First-principles data

[optB88-vdW] Au3Ga (No. 62) (remark: doubtful: it includes the strain energy of another functional's geometry): energy per atom referenced to the Immm structure = 5.48 meV per atom
[DFT (LDA)] RbAlS2 (C2/c): energy per atom referenced to the Immm structure = -25.48 meV per atom, orientationally averaged effective hole mass (harmonic average) = 1.250 m0
[TPSS] RuTi3 (No. 225) (remark: doubtful: it includes the strain energy of another functional's geometry): energy per atom referenced to the Immm structure = 99.27 meV per atom
[RPA@r²SCAN] CuSi (No. 216): energy per atom referenced to the Immm structure = 681.5 meV per atom
[RPA@r²SCAN] Ti3Mo (I4/mmm): energy per atom referenced to the Immm structure = 106.2 meV per atom
[hybrid DFT (HSE06)] K2PdS2 (No. 55) (remark: doubtful: it includes the strain energy of another functional's geometry): energy per atom referenced to the Immm structure = 20.61 meV per atom
[DFT (r2SCAN)] AgPd2Sr2 (No. 127): energy per atom referenced to the Immm structure = 82.40 meV per atom
[SCAN] AuLi2 (No. 62) (remark: doubtful: it includes the strain energy of another functional's geometry): energy per atom referenced to the Immm structure = 12.52 meV per atom